DFT results

Formula & Space group & Functional & Result \\
\hline
NbSi2O6 & P-31m & SCAN+rVV10 & density of states N(E) averaged over approximately EF ± 0.2 eV 0.619 states/eV per atom \\
ScNbO4 & I41/amd & HLE17 & hole effective mass mh* harmonically averaged over directions 1.685 m0 \\